DFT results

r2SCAN+U predicts that Rb2NaVF6 in R-3m has a net magnetic moment μ of 0.20 μ_B/atom.

r2SCAN+U predicts that CuCoP2O7 in P1 has a net magnetic moment μ of 0.00 μ_B/atom.

r2SCAN+U predicts that Sr3CoPtO6 in #15 has a net magnetic moment μ of 0.27 μ_B/atom.

r2SCAN+U predicts that SrMoF7 in P21 has a net magnetic moment μ of 0.11 μ_B/atom.

r2SCAN gives Ti6NiBi2 in #189 a net magnetic moment μ of 0.00 μ_B/atom.

r2SCAN predicts that CoTe in #194 has a net magnetic moment μ of 0.00 μ_B/atom.

r2SCAN+U+rVV10 predicts that CdI2-type VCl2 in #164 has a net magnetic moment μ of 0.00 μ_B/atom.

r2SCAN gives filled skutterudite YbFe4P12 a net magnetic moment μ of 0.10 μ_B/atom.